Simulation summary

1. Ba2SrCaSeS3 [#6]: PET-MAD-S 1.6 (machine-learned potential) K0 49 GPa
2. Sc6P2As3Sb [C2/m]: hybrid DFT (HSE06) heat of formation -1.53 eV per atom